Relaxed structures from a DFT study of these cases:
- MoO2Cl2 adsorbed on a full inhibitor layer of (dimethylamino)trimethylsilane (bound by SiMe3(NMe2) + H* → SiC3H9* + C2H7N; 3.3 per nm²) on Si0.5Ge0.5(100), with OH on each dimer's Si and H on its Ge, on alternate sides of the row
- the reaction MoO2Cl2 → MoOCl2(H)* + O* (in which the surface's Si-Ge bond parts, with what it took from the surface in brackets) at a full inhibitor layer of (dimethylamino)trimethylsilane (bound by SiMe3(NMe2) + H* → SiC3H9* + C2H7N; 3.3 per nm²) on Si0.5Ge0.5(100), with OH on each dimer's Si and H on its Ge, on alternate sides of the row
- the reaction O-[C3H9Si]* + MoO2Cl2 → O-MoOCl2(O[C3H9Si])* at a full inhibitor layer of (dimethylamino)trimethylsilane (bound by SiMe3(NMe2) + H* → SiC3H9* + C2H7N; 3.3 per nm²) on Si0.5Ge0.5(100), with OH on each dimer's Si and H on its Ge, on alternate sides of the row
- MoO2Cl2 adsorbed on a full inhibitor layer of (dimethylamino)trimethylsilane (bound by SiMe3(NMe2) + H* → SiC3H9* + C2H7N; 3.3 per nm²), less one molecule per cell, on Si0.5Ge0.5(100), with OH on each dimer's Si and H on its Ge, on alternate sides of the row
- the reaction O-H* + MoO2Cl2 → O-MoO2Cl* + HCl at a full inhibitor layer of (dimethylamino)trimethylsilane (bound by SiMe3(NMe2) + H* → SiC3H9* + C2H7N; 3.3 per nm²), less one molecule per cell, on Si0.5Ge0.5(100), with OH on each dimer's Si and H on its Ge, on alternate sides of the row
- the reaction MoO2Cl2 → MoOCl2(H)* + O* (in which the surface's Si-Ge bond parts, with what it took from the surface in brackets) at a full inhibitor layer of (dimethylamino)trimethylsilane (bound by SiMe3(NMe2) + H* → SiC3H9* + C2H7N; 3.3 per nm²), less one molecule per cell, on Si0.5Ge0.5(100), with OH on each dimer's Si and H on its Ge, on alternate sides of the row
- the reaction O-[C3H9Si]* + MoO2Cl2 → O-MoOCl2(O[C3H9Si])* at a full inhibitor layer of (dimethylamino)trimethylsilane (bound by SiMe3(NMe2) + H* → SiC3H9* + C2H7N; 3.3 per nm²), less one molecule per cell, on Si0.5Ge0.5(100), with OH on each dimer's Si and H on its Ge, on alternate sides of the row

They can include metastable forms and reference structures, such as a clean host or a free molecule. Learned potentials proposed many of the starting structures, and made any amorphous part.

A slab (C12Ge28H56O4Si32), relaxed in r2SCAN+rVV10 with the first 32 atoms held:
132
Lattice="11.0667 0 0 0 11.0667 0 0 0 27.5" pbc="T T F"
H 3.598 0.842 6.015
H 9.121 0.841 6.005
H 4.704 1.916 6.021
H 10.257 1.954 6.036
H 0.807 3.582 6.037
H 6.372 3.599 6.016
H 1.93 4.685 6.029
H 7.483 4.721 6.046
H 9.133 6.326 6.044
H 3.584 6.371 6
H 4.724 7.489 6.036
H 10.237 7.505 6.044
H 0.831 9.102 6.049
H 6.342 9.119 6.042
H 1.928 10.234 6.016
H 7.467 10.225 6.018
Ge 2.767 0 6.959
Ge 8.3 0 6.959
Si 0 2.767 6.959
Ge 5.533 2.767 6.959
Ge 2.767 5.533 6.959
Si 8.3 5.533 6.959
Si 0 8.3 6.959
Si 5.533 8.3 6.959
Si 1.383 1.383 8.343
Ge 6.917 1.383 8.343
Si 4.15 4.15 8.343
Ge 9.683 4.15 8.343
Si 1.383 6.917 8.343
Si 6.917 6.917 8.343
Ge 4.15 9.683 8.343
Ge 9.683 9.683 8.343
Si 2.722 2.808 9.669
Si 0.046 5.515 9.702
Ge 5.538 5.53 9.728
Ge 2.755 8.278 9.74
Si 8.256 8.305 9.683
Si 5.546 11.048 9.713
Ge 0.003 0.042 9.768
Ge 8.335 2.739 9.784
Ge 4.11 1.385 10.981
Ge 9.657 6.904 10.984
Si 1.365 4.128 11.125
Si 6.944 4.156 11.067
Si 1.405 9.696 11.068
Si 9.713 1.4 11.228
Ge 4.162 6.924 11.22
Ge 6.907 9.667 11.162
Ge 5.532 2.767 12.362
Si 8.286 5.545 12.369
Ge 11.047 8.32 12.368
Si 2.776 11.06 12.372
Si 0.037 2.769 12.572
Ge 2.724 5.491 12.6
Si 5.541 8.312 12.636
Ge 8.335 11.058 12.628
Si 1.437 1.288 13.822
Si 6.971 6.838 13.846
Ge 6.811 1.412 13.935
Ge 4.227 4.092 13.929
Ge 9.664 4.253 13.862
Ge 1.274 6.961 13.928
Si 9.777 9.622 13.911
Si 4.112 9.786 13.854
Ge 3.246 2.197 15.101
Ge 7.782 3.316 15.089
Si 6.089 5.038 15.118
Ge 8.787 7.79 15.087
Ge 2.27 8.867 15.06
Si 0.538 10.557 15.086
Si 4.986 0.47 15.186
Si 10.524 6.059 15.203
H 8.471 0.397 16.038
H 2.941 5.931 16.029
H 10.766 2.696 16.136
H 5.25 8.223 16.187
H 2.815 2.574 16.527
H 8.347 8.169 16.51
H 2.59 8.594 16.534
H 8.114 3.049 16.562
O 5.336 0.083 16.741
O 5.833 5.315 16.716
O 0.305 10.848 16.687
O 10.867 5.676 16.758
C 8.627 0.292 17.115
C 3.076 5.826 17.109
C 10.807 2.494 17.21
C 5.261 8.016 17.261
H 2.827 4.794 17.369
H 8.401 10.321 17.373
H 0.756 2.723 17.542
Si 10.367 0.733 17.594
H 7.892 0.929 17.605
Si 4.81 6.252 17.619
H 2.341 6.478 17.582
H 6.265 8.246 17.624
H 10.128 3.2 17.69
H 4.567 8.718 17.723
H 4.789 2.972 17.873
H 2.545 0.803 18.015
H 8.064 6.247 17.974
H 10.184 8.541 17.97
Si 5.003 0.53 18.302
H 6.442 2.576 18.316
Si 10.523 6.104 18.322
H 0.815 8.2 18.266
C 5.396 2.338 18.524
H 8.499 4.677 18.633
C 10.865 7.92 18.555
H 2.924 10.241 18.557
C 3.202 0.226 18.669
C 8.73 5.745 18.678
H 7.084 10.602 19.282
C 10.623 0.407 19.408
H 0.367 4.064 19.442
H 1.574 5.352 19.422
C 5.041 5.891 19.429
C 0.509 5.141 19.525
C 6.02 10.607 19.516
H 5.193 2.632 19.558
H 10.739 8.185 19.609
H 5.685 9.572 19.593
H 0.6 0.53 19.698
H 2.987 0.516 19.702
H 4.679 4.897 19.692
H 6.088 5.961 19.726
H 8.48 6.095 19.684
H 10.306 10.47 19.692
H 10.028 1.122 19.986
H 4.475 6.619 20.019
H 0.214 5.434 20.538
H 5.903 11.063 20.504

A slab (C12Cl2Ge28H56MoO6Si32), relaxed in r2SCAN+rVV10 with the first 32 atoms held:
137
Lattice="11.0667 0 0 0 11.0667 0 0 0 30" pbc="T T F"
H 3.598 0.842 6.015
H 9.121 0.841 6.005
H 4.704 1.916 6.021
H 10.257 1.954 6.036
H 0.807 3.582 6.037
H 6.372 3.599 6.016
H 1.93 4.685 6.029
H 7.483 4.721 6.046
H 9.133 6.326 6.044
H 3.584 6.371 6
H 4.724 7.489 6.036
H 10.237 7.505 6.044
H 0.831 9.102 6.049
H 6.342 9.119 6.042
H 1.928 10.234 6.016
H 7.467 10.225 6.018
Ge 2.767 0 6.959
Ge 8.3 0 6.959
Si 0 2.767 6.959
Ge 5.533 2.767 6.959
Ge 2.767 5.533 6.959
Si 8.3 5.533 6.959
Si 0 8.3 6.959
Si 5.533 8.3 6.959
Si 1.383 1.383 8.343
Ge 6.917 1.383 8.343
Si 4.15 4.15 8.343
Ge 9.683 4.15 8.343
Si 1.383 6.917 8.343
Si 6.917 6.917 8.343
Ge 4.15 9.683 8.343
Ge 9.683 9.683 8.343
Si 2.721 2.811 9.658
Si 0.044 5.52 9.711
Ge 5.527 5.533 9.735
Ge 2.745 8.282 9.737
Si 8.267 8.303 9.677
Si 5.558 11.043 9.712
Ge 0.003 0.035 9.782
Ge 8.333 2.741 9.779
Ge 4.118 1.395 10.954
Ge 9.66 6.918 11.003
Si 1.366 4.118 11.12
Si 6.942 4.155 11.064
Si 1.402 9.678 11.093
Si 9.705 1.406 11.23
Ge 4.134 6.931 11.222
Ge 6.937 9.664 11.154
Si 2.795 0.005 12.341
Ge 5.54 2.751 12.355
Si 8.276 5.551 12.363
Ge 11.053 8.305 12.438
Si 0.027 2.772 12.574
Ge 2.69 5.487 12.609
Si 5.553 8.315 12.597
Ge 8.348 11.065 12.649
Si 1.465 1.3 13.798
Si 6.948 6.843 13.828
Si 4.16 9.814 13.795
Ge 4.234 4.102 13.892
Ge 9.647 4.256 13.857
Ge 6.789 1.383 13.954
Ge 1.212 6.87 14.023
Si 9.799 9.661 13.974
Ge 2.383 8.772 14.939
Ge 3.24 2.24 15.076
Ge 7.779 3.29 15.055
Si 6.082 5.032 15.113
Ge 8.71 7.859 15.073
Si 0.688 10.512 15.075
Si 4.934 0.491 15.222
Si 10.329 6.059 15.315
H 5.17 8.142 16.099
H 2.823 5.755 16.183
H 2.825 8.553 16.375
H 2.769 2.662 16.467
H 8.186 2.971 16.49
H 8.242 8.276 16.468
O 5.788 5.297 16.703
O 0.812 10.843 16.713
O 5.171 0.155 16.806
H 0.375 2.028 16.781
O 10.26 5.64 16.896
H 10.154 3.196 17.043
H 8.636 0.564 17.243
C 5.216 7.994 17.183
C 3.036 5.742 17.256
Cl 0.329 8.191 17.385
C 10.935 2.628 17.539
H 6.238 8.223 17.49
H 2.859 4.723 17.613
Si 4.786 6.247 17.633
H 4.561 8.731 17.64
H 2.312 6.398 17.74
H 6.037 3.012 17.808
H 9.603 10.314 17.819
H 0.599 3.332 17.938
C 9.134 0.183 18.138
H 2.766 1.427 18.16
H 7.391 1.95 18.168
H 7.564 4.757 18.163
Si 5.185 0.775 18.357
C 6.371 2.188 18.444
H 7.767 7.299 18.435
Mo 1.099 10.1 18.436
Si 9.732 5.829 18.48
H 8.726 3.53 18.615
O 2.743 9.854 18.566
H 9.171 8.331 18.739
Si 10.324 1.458 18.844
C 8.43 4.553 18.794
C 3.572 1.569 18.874
C 8.74 7.355 18.923
H 8.369 10.983 18.867
H 3.718 2.648 18.977
O 0.684 0.642 19.22
H 6.536 9.905 19.155
C 5.121 5.909 19.431
H 6.381 2.571 19.47
H 0.638 4.675 19.494
C 5.695 10.489 19.533
C 0.109 5.618 19.641
H 0.831 6.429 19.564
H 5.051 4.842 19.655
H 4.88 9.797 19.746
H 3.228 1.184 19.836
H 8.1 4.628 19.834
H 6.102 6.261 19.752
H 4.367 6.424 20.035
H 8.561 7.274 20.001
Cl 0.327 9.086 20.398
C 9.741 2.072 20.497
H 8.674 2.286 20.516
H 6 10.944 20.48
H 10.793 5.628 20.666
H 10.278 2.967 20.818
H 9.942 1.276 21.22

A slab (C9Cl2Ge28H48MoO6Si31), relaxed in r2SCAN+rVV10 with the first 32 atoms held:
125
Lattice="11.0667 0 0 0 11.0667 0 0 0 27.5" pbc="T T F"
H 3.598 0.842 6.015
H 9.121 0.841 6.005
H 4.704 1.916 6.021
H 10.257 1.954 6.036
H 0.807 3.582 6.037
H 6.372 3.599 6.016
H 1.93 4.685 6.029
H 7.483 4.721 6.046
H 9.133 6.326 6.044
H 3.584 6.371 6
H 4.724 7.489 6.036
H 10.237 7.505 6.044
H 0.831 9.102 6.049
H 6.342 9.119 6.042
H 1.928 10.234 6.016
H 7.467 10.225 6.018
Ge 2.767 0 6.959
Ge 8.3 0 6.959
Si 0 2.767 6.959
Ge 5.533 2.767 6.959
Ge 2.767 5.533 6.959
Si 8.3 5.533 6.959
Si 0 8.3 6.959
Si 5.533 8.3 6.959
Si 1.383 1.383 8.343
Ge 6.917 1.383 8.343
Si 4.15 4.15 8.343
Ge 9.683 4.15 8.343
Si 1.383 6.917 8.343
Si 6.917 6.917 8.343
Ge 4.15 9.683 8.343
Ge 9.683 9.683 8.343
Si 2.723 2.809 9.672
Si 0.051 5.513 9.702
Ge 5.538 5.529 9.726
Ge 2.755 8.275 9.741
Si 8.257 8.305 9.682
Si 5.543 11.052 9.715
Ge 0.002 0.043 9.765
Ge 8.334 2.739 9.785
Ge 4.11 1.39 10.99
Ge 9.662 6.903 10.979
Si 1.37 4.129 11.131
Si 6.942 4.158 11.069
Si 1.4 9.692 11.063
Si 9.717 1.403 11.227
Ge 4.157 6.913 11.221
Ge 6.904 9.669 11.156
Ge 5.53 2.779 12.376
Si 8.294 5.544 12.361
Ge 11.049 8.316 12.367
Si 2.76 11.062 12.366
Si 0.04 2.772 12.575
Ge 2.727 5.486 12.621
Si 5.541 8.304 12.624
Ge 8.339 11.055 12.617
Si 1.429 1.283 13.831
Si 6.981 6.84 13.83
Si 4.09 9.765 13.831
Ge 6.842 1.427 13.929
Ge 9.666 4.255 13.861
Ge 1.274 6.968 13.938
Si 9.772 9.619 13.901
Ge 4.234 4.094 13.971
Si 4.984 0.474 15.095
Ge 3.235 2.188 15.122
Ge 7.802 3.318 15.114
Si 6.113 5.061 15.133
Ge 8.783 7.799 15.091
Ge 2.251 8.882 15.081
Si 0.504 10.567 15.1
Si 10.521 6.06 15.208
H 2.991 6.015 16.054
H 10.704 2.657 16.213
H 5.22 8.257 16.351
H 8.327 8.21 16.502
H 2.598 8.592 16.543
H 8.281 0.362 16.616
H 2.805 2.507 16.559
H 8.169 3.006 16.564
O 5.375 0.002 16.697
O 5.905 5.449 16.707
O 0.205 10.838 16.676
O 10.863 5.654 16.751
H 5.493 10.11 16.816
C 3.128 5.818 17.12
C 10.812 2.488 17.289
H 2.929 4.756 17.286
C 5.221 8.064 17.431
C 8.654 0.285 17.642
H 0.766 2.762 17.563
Si 4.841 6.252 17.685
H 2.368 6.392 17.651
Si 10.462 0.725 17.759
H 10.136 3.183 17.788
H 6.205 8.306 17.843
H 10.433 8.517 17.843
Cl 5.531 2.624 17.885
H 4.468 8.689 17.915
H 8.095 6.417 18.04
H 8.487 10.325 17.981
O 3.092 0.021 18.067
H 8.037 0.941 18.261
Si 10.542 6.078 18.327
H 8.433 4.763 18.536
H 0.957 8.096 18.464
C 10.956 7.879 18.559
Mo 4.486 0.73 18.706
C 8.735 5.804 18.679
H 1.465 4.763 19.092
O 5.467 10.597 19.364
C 0.032 0.404 19.472
H 1.111 0.561 19.523
C 0.493 5.039 19.5
C 5.084 5.787 19.463
H 10.649 8.189 19.562
H 4.733 4.774 19.667
H 8.524 6.07 19.719
H 11.046 4.118 19.781
H 6.132 5.849 19.756
H 10.888 10.454 19.806
H 4.518 6.475 20.098
H 10.626 1.092 20.18
H 0.671 5.608 20.417
Cl 3.655 1.816 20.526

A slab (C9Cl2Ge28H48MoO6Si31), relaxed in r2SCAN+rVV10 with the first 32 atoms held:
125
Lattice="11.0667 0 0 0 11.0667 0 0 0 27.5" pbc="T T F"
H 3.598 0.842 6.015
H 9.121 0.841 6.005
H 4.704 1.916 6.021
H 10.257 1.954 6.036
H 0.807 3.582 6.037
H 6.372 3.599 6.016
H 1.93 4.685 6.029
H 7.483 4.721 6.046
H 9.133 6.326 6.044
H 3.584 6.371 6
H 4.724 7.489 6.036
H 10.237 7.505 6.044
H 0.831 9.102 6.049
H 6.342 9.119 6.042
H 1.928 10.234 6.016
H 7.467 10.225 6.018
Ge 2.767 0 6.959
Ge 8.3 0 6.959
Si 0 2.767 6.959
Ge 5.533 2.767 6.959
Ge 2.767 5.533 6.959
Si 8.3 5.533 6.959
Si 0 8.3 6.959
Si 5.533 8.3 6.959
Si 1.383 1.383 8.343
Ge 6.917 1.383 8.343
Si 4.15 4.15 8.343
Ge 9.683 4.15 8.343
Si 1.383 6.917 8.343
Si 6.917 6.917 8.343
Ge 4.15 9.683 8.343
Ge 9.683 9.683 8.343
Si 2.72 2.809 9.671
Si 0.048 5.513 9.702
Ge 5.537 5.532 9.726
Ge 2.755 8.277 9.74
Si 8.257 8.305 9.683
Si 5.544 11.052 9.714
Ge 0.004 0.041 9.767
Ge 8.336 2.739 9.785
Ge 4.106 1.387 10.985
Ge 9.66 6.901 10.981
Si 1.365 4.126 11.131
Si 6.945 4.161 11.064
Si 1.403 9.693 11.067
Si 9.719 1.402 11.229
Ge 4.157 6.918 11.222
Ge 6.905 9.67 11.156
Ge 5.524 2.784 12.359
Si 8.289 5.546 12.366
Ge 11.053 8.31 12.367
Si 2.768 11.059 12.373
Si 0.039 2.767 12.584
Ge 2.721 5.486 12.611
Si 5.542 8.312 12.625
Ge 8.339 11.058 12.621
Si 1.44 1.28 13.841
Si 6.972 6.843 13.833
Si 4.105 9.775 13.844
Ge 6.823 1.435 13.915
Ge 4.228 4.095 13.949
Ge 9.657 4.252 13.868
Ge 1.276 6.961 13.941
Si 9.779 9.613 13.9
Si 4.991 0.478 15.13
Ge 3.246 2.199 15.126
Ge 7.766 3.336 15.102
Si 6.084 5.071 15.129
Ge 8.781 7.792 15.088
Ge 2.278 8.862 15.082
Si 0.527 10.543 15.094
Si 10.52 6.057 15.211
H 8.469 0.338 15.959
H 10.779 2.667 16.105
H 3.015 6.016 16.069
H 2.804 2.582 16.539
H 8.321 8.188 16.503
H 2.637 8.579 16.545
H 8.091 3.056 16.571
O 5.394 0.058 16.726
O 5.87 5.416 16.708
H 5.226 8.347 16.654
O 0.222 10.809 16.684
O 10.858 5.661 16.759
H 6.268 10.721 16.822
C 8.563 0.3 17.049
C 3.106 5.813 17.14
C 10.781 2.473 17.182
H 2.843 4.764 17.298
H 8.332 10.35 17.383
H 7.841 0.994 17.478
H 0.724 2.678 17.547
Si 10.301 0.726 17.574
H 10.105 3.197 17.635
H 2.358 6.428 17.641
Si 4.826 6.166 17.749
C 5.245 7.981 17.685
O 5.22 2.509 17.931
H 10.337 8.524 17.921
H 8.074 6.32 17.98
H 6.249 8.152 18.085
Cl 2.829 0.174 18.252
Si 10.527 6.08 18.334
H 4.546 8.593 18.259
H 0.918 8.111 18.37
H 8.454 4.724 18.609
C 10.935 7.882 18.572
C 8.721 5.782 18.676
Mo 4.745 1.208 18.89
H 1.541 5.095 19.323
C 10.478 0.408 19.394
H 0.166 4.006 19.52
H 4.772 4.455 19.538
C 0.468 5.053 19.518
C 5.053 5.507 19.469
H 10.73 8.172 19.607
H 8.478 6.12 19.688
H 10.199 10.455 19.661
Cl 6.445 10.976 19.667
H 0.425 0.592 19.752
H 6.086 5.606 19.804
H 9.806 1.084 19.932
H 4.422 6.068 20.165
O 4.237 1.934 20.314
H 0.304 5.441 20.528

A slab (C9Ge28H48O4Si31), relaxed in r2SCAN+rVV10 with the first 32 atoms held:
120
Lattice="11.0667 0 0 0 11.0667 0 0 0 27.5" pbc="T T F"
H 3.598 0.842 6.015
H 9.121 0.841 6.005
H 4.704 1.916 6.021
H 10.257 1.954 6.036
H 0.807 3.582 6.037
H 6.372 3.599 6.016
H 1.93 4.685 6.029
H 7.483 4.721 6.046
H 9.133 6.326 6.044
H 3.584 6.371 6
H 4.724 7.489 6.036
H 10.237 7.505 6.044
H 0.831 9.102 6.049
H 6.342 9.119 6.042
H 1.928 10.234 6.016
H 7.467 10.225 6.018
Ge 2.767 0 6.959
Ge 8.3 0 6.959
Si 0 2.767 6.959
Ge 5.533 2.767 6.959
Ge 2.767 5.533 6.959
Si 8.3 5.533 6.959
Si 0 8.3 6.959
Si 5.533 8.3 6.959
Si 1.383 1.383 8.343
Ge 6.917 1.383 8.343
Si 4.15 4.15 8.343
Ge 9.683 4.15 8.343
Si 1.383 6.917 8.343
Si 6.917 6.917 8.343
Ge 4.15 9.683 8.343
Ge 9.683 9.683 8.343
Si 2.72 2.81 9.671
Si 0.048 5.515 9.703
Ge 5.538 5.529 9.725
Ge 2.754 8.277 9.742
Si 8.258 8.302 9.683
Si 5.545 11.051 9.713
Ge 0.003 0.043 9.765
Ge 8.335 2.74 9.786
Ge 4.11 1.389 10.983
Ge 9.66 6.902 10.987
Si 1.365 4.129 11.132
Si 6.941 4.158 11.069
Si 1.401 9.696 11.066
Si 9.722 1.404 11.227
Ge 4.157 6.913 11.219
Ge 6.907 9.666 11.155
Ge 5.529 2.774 12.367
Si 8.288 5.542 12.372
Ge 11.05 8.319 12.372
Si 2.768 11.064 12.367
Si 0.04 2.773 12.584
Ge 2.723 5.486 12.615
Si 5.54 8.304 12.62
Ge 8.34 11.06 12.613
Si 1.448 1.295 13.836
Si 6.972 6.841 13.839
Si 4.103 9.771 13.827
Ge 6.823 1.408 13.917
Ge 9.656 4.249 13.879
Ge 1.272 6.965 13.94
Si 9.774 9.628 13.904
Ge 4.225 4.087 13.955
Si 4.992 0.455 15.133
Ge 3.267 2.176 15.134
Ge 7.772 3.301 15.106
Si 6.093 5.05 15.121
Ge 8.778 7.805 15.089
Ge 2.267 8.877 15.067
Si 0.524 10.569 15.083
Si 10.514 6.065 15.21
H 10.637 2.635 16.139
H 2.998 6.038 16.058
H 8.326 8.216 16.503
H 5.232 8.297 16.547
H 2.621 8.614 16.538
H 2.884 2.486 16.591
H 8.081 2.99 16.577
O 5.298 0.117 16.725
H 8.306 0.336 16.687
O 5.86 5.38 16.71
O 0.265 10.854 16.673
O 10.858 5.681 16.763
H 5.644 10.313 16.944
C 3.099 5.84 17.129
C 10.785 2.51 17.216
H 2.832 4.792 17.291
H 0.735 2.837 17.444
H 2.359 6.46 17.635
C 5.262 7.997 17.601
C 8.719 0.251 17.697
Si 10.516 0.749 17.739
H 10.094 3.193 17.708
Si 4.826 6.182 17.715
H 10.428 8.543 17.829
H 6.271 8.174 17.983
H 8.605 10.278 18.016
H 8.068 6.467 18.061
H 4.56 8.627 18.154
H 8.102 0.874 18.349
Si 10.513 6.109 18.328
H 8.402 4.791 18.468
H 0.928 8.113 18.497
C 10.924 7.91 18.569
C 8.705 5.822 18.668
H 1.51 5.072 19.292
C 0.18 0.482 19.429
H 1.248 0.716 19.425
C 5.059 5.542 19.443
H 4.879 4.465 19.48
C 0.445 5.085 19.526
H 0.1 4.053 19.581
H 10.592 8.234 19.559
H 8.494 6.032 19.721
H 6.068 5.728 19.813
H 0.062 10.518 19.765
H 4.353 6.022 20.127
H 10.766 1.133 20.163
H 0.332 5.523 20.522

A slab (C9Ge28H48O4Si31), relaxed in r2SCAN+rVV10 with the first 32 atoms held:
120
Lattice="11.0667 0 0 0 11.0667 0 0 0 27.5" pbc="T T F"
H 3.598 0.842 6.015
H 9.121 0.841 6.005
H 4.704 1.916 6.021
H 10.257 1.954 6.036
H 0.807 3.582 6.037
H 6.372 3.599 6.016
H 1.93 4.685 6.029
H 7.483 4.721 6.046
H 9.133 6.326 6.044
H 3.584 6.371 6
H 4.724 7.489 6.036
H 10.237 7.505 6.044
H 0.831 9.102 6.049
H 6.342 9.119 6.042
H 1.928 10.234 6.016
H 7.467 10.225 6.018
Ge 2.767 0 6.959
Ge 8.3 0 6.959
Si 0 2.767 6.959
Ge 5.533 2.767 6.959
Ge 2.767 5.533 6.959
Si 8.3 5.533 6.959
Si 0 8.3 6.959
Si 5.533 8.3 6.959
Si 1.383 1.383 8.343
Ge 6.917 1.383 8.343
Si 4.15 4.15 8.343
Ge 9.683 4.15 8.343
Si 1.383 6.917 8.343
Si 6.917 6.917 8.343
Ge 4.15 9.683 8.343
Ge 9.683 9.683 8.343
Si 2.718 2.81 9.675
Si 0.049 5.513 9.702
Ge 5.536 5.529 9.724
Ge 2.752 8.277 9.74
Si 8.26 8.305 9.686
Si 5.544 11.054 9.711
Ge 0.004 0.042 9.768
Ge 8.337 2.737 9.784
Ge 4.106 1.386 10.985
Ge 9.67 6.905 10.986
Si 1.355 4.124 11.137
Si 6.944 4.158 11.061
Si 1.4 9.693 11.069
Si 9.724 1.406 11.231
Ge 4.151 6.91 11.216
Ge 6.911 9.679 11.154
Ge 5.531 2.775 12.359
Si 8.296 5.54 12.357
Ge 11.059 8.313 12.385
Si 2.767 11.057 12.37
Ge 8.349 0.002 12.625
Si 0.032 2.769 12.603
Ge 2.71 5.482 12.615
Si 5.534 8.314 12.599
Si 1.446 1.278 13.848
Si 6.976 6.857 13.787
Si 4.107 9.767 13.825
Ge 6.832 1.437 13.922
Ge 4.214 4.075 13.937
Ge 9.638 4.258 13.896
Si 9.78 9.625 13.913
Ge 1.278 6.958 13.965
Si 5.022 0.437 15.124
Ge 3.279 2.151 15.129
Ge 7.72 3.364 15.129
Si 6.034 5.136 15.088
Ge 8.75 7.812 15.082
Ge 2.304 8.852 15.099
Si 0.54 10.543 15.106
Si 10.496 6.083 15.223
H 10.614 2.631 16.093
H 2.896 5.302 16.158
H 8.358 0.361 16.51
H 8.247 8.211 16.482
H 2.892 2.476 16.581
H 8.043 3.038 16.595
O 5.712 5.682 16.596
H 2.701 8.562 16.557
O 5.373 0.01 16.687
O 0.249 10.839 16.692
O 10.823 5.72 16.786
H 6.303 11.064 16.938
C 10.786 2.508 17.166
C 2.93 5.443 17.242
H 0.757 2.792 17.361
H 2.44 6.396 17.452
C 8.659 0.31 17.563
Si 10.472 0.762 17.703
H 10.138 3.224 17.672
H 2.321 4.651 17.68
H 5.047 2.97 17.941
Si 4.688 5.429 17.874
H 7.945 6.199 17.894
H 10.126 8.568 17.867
H 8.48 10.36 17.925
H 8.032 1.002 18.132
Si 10.399 6.139 18.334
H 8.447 4.623 18.493
H 4.774 7.793 18.546
H 0.679 8.22 18.458
C 8.609 5.698 18.602
C 10.69 7.961 18.577
C 5.119 3.793 18.658
H 6.137 3.807 19.055
C 4.95 6.842 19.054
C 0.031 0.505 19.433
H 0.396 4.139 19.401
H 1.098 0.733 19.486
H 4.44 3.565 19.484
H 5.965 6.855 19.456
C 0.366 5.214 19.582
H 1.392 5.581 19.62
H 8.296 5.978 19.612
H 10.386 8.255 19.585
H 10.956 10.544 19.769
H 4.255 6.781 19.896
H 10.58 1.166 20.134
H 10.992 5.368 20.572

A slab (C9Cl2Ge28H48MoO6Si31), relaxed in r2SCAN+rVV10 with the first 32 atoms held:
125
Lattice="11.0667 0 0 0 11.0667 0 0 0 27.5" pbc="T T F"
H 3.598 0.842 6.015
H 9.121 0.841 6.005
H 4.704 1.916 6.021
H 10.257 1.954 6.036
H 0.807 3.582 6.037
H 6.372 3.599 6.016
H 1.93 4.685 6.029
H 7.483 4.721 6.046
H 9.133 6.326 6.044
H 3.584 6.371 6
H 4.724 7.489 6.036
H 10.237 7.505 6.044
H 0.831 9.102 6.049
H 6.342 9.119 6.042
H 1.928 10.234 6.016
H 7.467 10.225 6.018
Ge 2.767 0 6.959
Ge 8.3 0 6.959
Si 0 2.767 6.959
Ge 5.533 2.767 6.959
Ge 2.767 5.533 6.959
Si 8.3 5.533 6.959
Si 0 8.3 6.959
Si 5.533 8.3 6.959
Si 1.383 1.383 8.343
Ge 6.917 1.383 8.343
Si 4.15 4.15 8.343
Ge 9.683 4.15 8.343
Si 1.383 6.917 8.343
Si 6.917 6.917 8.343
Ge 4.15 9.683 8.343
Ge 9.683 9.683 8.343
Si 2.721 2.811 9.674
Si 0.047 5.517 9.704
Ge 5.541 5.521 9.729
Ge 2.754 8.276 9.733
Si 8.261 8.306 9.688
Si 5.547 11.055 9.714
Ge 11.06 0.046 9.767
Ge 8.335 2.736 9.781
Ge 4.116 1.394 10.988
Ge 9.666 6.907 10.992
Si 1.393 9.689 11.05
Si 1.357 4.125 11.133
Si 6.949 4.146 11.073
Si 9.705 1.404 11.235
Ge 4.157 6.916 11.207
Ge 6.918 9.685 11.161
Si 2.754 11.06 12.338
Ge 5.548 2.758 12.39
Si 8.296 5.536 12.364
Ge 11.06 8.321 12.382
Si 0.018 2.772 12.586
Ge 2.723 5.488 12.6
Si 5.544 8.315 12.597
Ge 8.339 0.004 12.659
Si 1.428 1.276 13.806
Si 6.987 6.864 13.798
Si 4.085 9.763 13.786
Ge 4.241 4.108 13.931
Ge 9.641 4.253 13.898
Ge 1.284 6.953 13.943
Si 9.798 9.633 13.928
Ge 6.823 1.424 14.008
Si 4.911 0.45 15.114
Ge 3.219 2.215 15.074
Si 6.052 5.165 15.127
Ge 8.784 7.801 15.068
Ge 2.302 8.845 15.075
Si 0.562 10.559 15.117
Ge 7.737 3.375 15.165
Si 10.522 6.073 15.218
H 10.689 2.698 16.151
H 2.863 5.121 16.263
H 2.794 2.571 16.494
H 8.299 8.172 16.471
H 2.736 8.541 16.517
H 8.399 0.273 16.595
H 8.113 3.051 16.617
O 5.713 5.723 16.633
O 0.338 10.893 16.702
O 5.079 10.979 16.698
O 10.871 5.731 16.778
C 10.859 2.557 17.222
H 5.264 2.717 17.24
C 3.002 5.305 17.33
H 0.826 2.842 17.431
H 2.676 6.33 17.527
C 8.78 0.267 17.621
Si 10.57 0.803 17.744
H 10.203 3.253 17.744
H 10.084 8.562 17.751
H 2.328 4.634 17.862
Si 4.775 5.096 17.861
H 7.972 6.082 17.863
H 7.181 9.71 18.005
H 8.797 10.3 17.984
C 5.319 3.341 18.136
H 8.108 0.853 18.253
Si 10.429 6.169 18.322
O 3.116 1.058 18.356
H 0.628 8.297 18.407
Cl 6.437 8.726 18.396
Mo 4.329 10.956 18.415
H 6.355 3.331 18.486
C 10.646 8.006 18.503
H 8.539 4.583 18.605
C 8.659 5.67 18.606
H 4.706 2.874 18.908
Cl 3.175 9.184 19.288
C 0.084 0.532 19.484
O 5.457 0.452 19.533
H 0.523 4.253 19.453
C 5.034 5.983 19.471
H 4.665 7.008 19.466
H 10.301 8.33 19.489
H 1.104 0.893 19.618
C 0.424 5.329 19.604
H 8.34 6.035 19.587
H 1.424 5.761 19.659
H 6.078 5.984 19.785
H 0.057 10.544 19.76
H 10.504 1.077 20.178
H 4.464 5.441 20.233
H 11.016 5.479 20.578
